When the Ruddlesden-Popper phase Ca2HfO4 (stress-free, space group Pbca, the ideal Ruddlesden-Popper cell's axes a ≤ b, single domain at 0 K and fixed strain) is calculated with DFT-LDA, the smallest eigenvalue of the static dielectric tensor is 14.2, the intermediate principal value of the static permittivity tensor is 19.2 and the static dielectric constant κ along the highest-permittivity principal axis is 20.2.
We ran r2SCAN+rVV10 with PBEsol's Born charges and ε∞ on a perovskite SrHfO3 supercell of 8 formula units with 1 Hf replaced by Ga and 1 H added interstitially (lowest arrangement found, stress-free, space group P1, pseudocubic axes a ≤ b ≤ c, single domain at 0 K and fixed strain) (remark: this method missed its lab check) and found that its smallest eigenvalue of the static dielectric tensor is 23.0, its intermediate principal value of the static permittivity tensor is 25.4 and its static dielectric constant κ along the highest-permittivity principal axis is 31.5.
We ran DFT (PBEsol) on a perovskite CaTiO3 supercell of 8 formula units with 1 Ti replaced by Al and 1 H added interstitially (lowest arrangement found, stress-free, space group P1, pseudocubic axes a ≤ b ≤ c, single domain at 0 K and fixed strain) (remark: the same calculation in r2SCAN+rVV10 missed its lab check; the cell is polar, so this may be a frozen ferroelectric's response; r2SCAN+rVV10 overestimates undoped CaTiO3's permittivity) and found that its smallest eigenvalue of the static dielectric tensor is 96.7, its intermediate principal value of the static permittivity tensor is 189 and its static dielectric constant κ along the highest-permittivity principal axis is 226.
When the Ruddlesden-Popper phase Sr3Ti2O7 with 2 Sn substituted for Ti in a cell of 2 formula units (lowest arrangement found, stress-free, space group P21/m, the ideal Ruddlesden-Popper cell's axes a ≤ b, single domain at 0 K and fixed strain) is calculated with DFT (PBEsol) (remark: the same calculation in r2SCAN+rVV10 missed its lab check), the smallest eigenvalue of the static dielectric tensor is 18.7, the intermediate principal value of the static permittivity tensor is 24.5 and the static dielectric constant κ along the highest-permittivity principal axis is 39.9.